Computed values

Within PBEsol on r2SCAN geometries, Y migration by the vacancy mechanism in Re (P63/mmc) (on Re's site, paired with a vacancy of Re) (remark: not checked against measurements; may not be converged with the cell's size) is found to have a solute–vacancy binding energy (positive = attractive) of 1.32 eV.

Within optB86b-vdW on r2SCAN geometries, Os migration by the vacancy mechanism in V2N (P-31m) (on V's site, paired with a vacancy of V) (remark: not checked against measurements) is found to have a solute–vacancy binding energy (positive = attractive) of 0.51 eV.

Sc migration by the vacancy mechanism in W2C (P-31m) (on W's site, paired with a vacancy of W) was studied in RPBE on r2SCAN geometries (remark: not checked against measurements), where its solute–vacancy binding energy (positive = attractive) equals 0.07 eV.

Li migration by the vacancy mechanism in RuSi (Pm-3m) (on Ru's site, paired with a vacancy of Ru) was studied in PBEsol on r2SCAN geometries (remark: not checked against measurements), where its solute–vacancy binding energy (positive = attractive) equals 0.11 eV.

Li migration by the vacancy mechanism in ZrSi2 (Cmcm) (on Si's site, paired with a vacancy of Si, axes c < a < b) was studied in DFT-r2SCAN (remark: not checked against measurements), where its solute–vacancy binding energy (positive = attractive) equals -0.30 eV.

Within optB86b-vdW on r2SCAN geometries, Sn migration by the vacancy mechanism in MoC (P-6m2) (on C's site, paired with a vacancy of C) (remark: not checked against measurements) is found to have a solute–vacancy binding energy (positive = attractive) of 0.36 eV.

Os migration by the vacancy mechanism in Ta2N (P-31m) (on Ta's site, paired with a vacancy of Ta) was studied in DFT-r2SCAN (remark: not checked against measurements), where its solute–vacancy binding energy (positive = attractive) equals 0.65 eV.

Vacancy-assisted bismuth migration in tantalum nitride (P-6m2) (substitutional on the Ta site, paired with V_Ta) was studied in DFT-r2SCAN (remark: not checked against measurements; a structure wasn't relaxed in its final electronic state), where its solute–vacancy binding energy (positive = attractive) equals 0.90 eV.

Within RPBE on r2SCAN geometries, vacancy-assisted tantalum migration in hafnium carbide (Fm-3m) (substitutional on the Hf site, paired with V_Hf) (remark: not checked against measurements) is found to have a solute–vacancy binding energy (positive = attractive) of 0.19 eV.

Within RPBE on r2SCAN geometries, Au migration by the vacancy mechanism in Ta2C (P-3m1) (on Ta's site, paired with a vacancy of Ta) (remark: not checked against measurements) is found to have a solute–vacancy binding energy (positive = attractive) of 1.06 eV.

Within optB86b-vdW on r2SCAN geometries, vacancy-assisted beryllium migration in tantalum disilicide (P6₂22) (substitutional on the Si site, paired with V_Si) (remark: not checked against measurements) is found to have a solute–vacancy binding energy (positive = attractive) of -0.09 eV.

Al migration by the vacancy mechanism in Ni2Si (Pnma) (on Ni's site, paired with a vacancy of Ni, axes b < a < c) was studied in DFT-r2SCAN (remark: not checked against measurements), where its solute–vacancy binding energy (positive = attractive) equals 0.19 eV.